crystal; space group; case; method; remark; result
Pb5S3Se2; C2/m; -; HSEsol+SOC; -; calculated minimum direct band gap 0.217 eV
(010) ordered CdS0.25Se0.75 surface; C2/m; 3.9 Å film; HSE06; -; calculated minimum direct band gap 1.788 eV
RbK2H2F; I4/mmm; -; HSE06; -; calculated minimum direct band gap 4.967 eV
(001) CdSnGe2O6 surface; C2/c; 10.5 Å film; HSE06; -; calculated minimum direct band gap 2.698 eV
(010) SbAlTe3 surface; P21/m; 4.0 Å film; GGA-PBEsol; -; calculated minimum direct band gap 1.668 eV
(10-10) Ca2MgS3 surface; P-3m1; 10.1 Å film; HSE06; -; calculated minimum direct band gap 2.837 eV
α-cristobalite BeF2; P41212; (001) surface, 6.6 Å film; GW (G0W0@r2SCAN); doubtful; calculated minimum direct band gap 12.65 eV
(010) CsZnAs surface; C2/m; 10.4 Å film; HSE06; -; calculated minimum direct band gap 1.756 eV
diniobium trioxide; R-3; -; N12-SX; -; calculated minimum direct band gap 0.830 eV
ordered In0.5Ga0.5Se0.75Te0.25; Pm; -; HISS; -; "calculated minimum direct band gap 1.362 eV; hole effective mass mh* harmonically averaged over directions 0.274 mₑ"
PbCdSnS3; P3m1; -; MS0; -; calculated minimum direct band gap 0.735 eV
ordered Sn0.5Ge0.5Bi2Se4; Cm; atomically thin sheet, 1 layer; HSEsol; -; calculated minimum direct band gap 0.457 eV
(010) RuBiSb surface; P21/c; 13.6 Å film; SCAN+rVV10; doubtful: the gap is so narrow that the bands may be crossed or inverted; calculated minimum direct band gap 0.052 eV
ordered Cd0.6Hg0.4S0.6Se0.4; C2; -; HSE06; -; calculated minimum direct band gap 1.115 eV
(010) AgSbSe surface; Pnma; 6.4 Å film; r²SCAN; -; calculated minimum direct band gap 1.008 eV
(010) K2SrZn2S4 surface; C2/m; 6.0 Å film; PBEsol+D3(BJ); doubtful; calculated minimum direct band gap 2.320 eV